Computed values

[r2SCAN+rVV10 shifted to the HSE06 gap] AgGaCl4 (P-42c, no. 112): refractive index at 589 nm (E ⊥ c) = 1.75, c-axis refractive index at 589 nm = 1.77